{"formula": "FeCoSi", "sg": "P63/mmc", "xc": "rev-vdW-DF2", "energy of formation [eV/atom]": -0.36}
{"formula": "tetragonal Pt1 Ta7", "sg": "I4/mmm, #139", "xc": "SOGGA11", "remark": "doubtful: it includes the strain energy of another functional's geometry", "energy of formation [eV/atom]": -0.21}
{"formula": "trigonal Mn1 Nb1 Ta1", "sg": "P3m1, #156", "xc": "MS1", "energy of formation [eV/atom]": 0.09}
{"formula": "ZrAuAl", "sg": "Imma", "xc": "LAK", "remark": "doubtful: it includes the strain energy of another functional's geometry", "energy of formation [eV/atom]": -0.51}
{"formula": "cubic Cs2 F6 N1 Na1", "sg": "Fm-3m, #225", "xc": "SevenNet-0 (machine-learned potential)", "energy of formation [eV/atom]": -1.53}
{"formula": "TaNb2SiC4", "sg": "P3m1", "case": "P3m1 order with 30% unlike pairs", "xc": "HSE06", "remark": "doubtful: it includes the strain energy of another functional's geometry", "energy of formation [eV/atom]": 0.02}
{"formula": "hexagonal F3 La1", "sg": "P63/mmc, #194", "xc": "PBEsol", "energy of formation [eV/atom]": -4.15, "experiment": "F3 La1 (P-3c1): formation enthalpy -1732 kJ/mol"}
{"formula": "tetragonal Hf2 In1 Mo1", "sg": "P4/mmm, #123", "xc": "PBEsol", "energy of formation [eV/atom]": -0.25}
{"formula": "Sc5Pt4In", "sg": "P4/mmm", "xc": "r2SCAN+rVV10", "remark": "doubtful: it includes the strain energy of another functional's geometry", "energy of formation [eV/atom]": -1.16}
{"formula": "Ba2Mg2AgAu3Zn2", "sg": "C2", "xc": "MACE-MPA-0 (machine-learned potential)", "energy of formation [eV/atom]": -0.44}
{"formula": "orthorhombic Cr2 Fe1", "sg": "Fmmm, #69", "xc": "AM05", "remark": "doubtful: it includes the strain energy of another functional's geometry", "energy of formation [eV/atom]": 0.04}
{"formula": "tetragonal Co1 Fe4 Pd3", "sg": "P4/mmm, #123", "xc": "r²SCAN", "energy of formation [eV/atom]": -0.12}
{"formula": "tetragonal Cd1 Na1 P1 S4", "sg": "I-4, #82", "xc": "HSE06", "energy of formation [eV/atom]": -0.68}
{"formula": "trigonal Mo1 S4 Se2 Ti2", "sg": "P-3m1, #164", "xc": "MS1", "remark": "doubtful: it includes the strain energy of another functional's geometry", "energy of formation [eV/atom]": -0.99}
{"formula": "monoclinic Al3 C1 N1 P2 Si1", "sg": "Cm, #8", "xc": "r²SCAN", "energy of formation [eV/atom]": -0.47}
{"formula": "orthorhombic Ag5 Si1", "sg": "Amm2, #38", "xc": "r²SCAN", "energy of formation [eV/atom]": 0.15}
{"formula": "triclinic C18H4F4N4Se4", "sg": "P-1, #2", "xc": "rVV10", "energy of formation [eV/atom]": -0.10}
{"formula": "tetragonal Ag1 Fe2 Se2", "sg": "I4/mmm, #139", "xc": "PET-OMat-S (machine-learned potential)", "energy of formation [eV/atom]": 0.01}
{"formula": "In5Ga3As5Sb3", "sg": "R3m", "xc": "rMS-RPBEl", "remark": "doubtful: it includes the strain energy of another functional's geometry", "energy of formation [eV/atom]": -0.15}
{"formula": "tetragonal Ge1 Se4 Te1 Zn4", "sg": "I4/m, #87", "xc": "PET-OMat-S (machine-learned potential)", "energy of formation [eV/atom]": -0.32}
{"formula": "rhombohedral Au1 F6 Ta1", "sg": "R-3, #148", "xc": "r²SCAN", "energy of formation [eV/atom]": -2.68}
{"formula": "hexagonal Ca1 Hf1 La2 O6", "sg": "P-6m2, #187", "xc": "PBEsol", "energy of formation [eV/atom]": -3.30}
{"formula": "monoclinic Li2 Se3 Sn2", "sg": "C2/m, #12", "xc": "PBEsol", "energy of formation [eV/atom]": -0.74}
{"formula": "orthorhombic Ca1 Cu4 Mg1 O6", "sg": "Pmm2, #25", "xc": "vdW-DF-cx", "remark": "doubtful: it includes the strain energy of another functional's geometry", "energy of formation [eV/atom]": -1.43}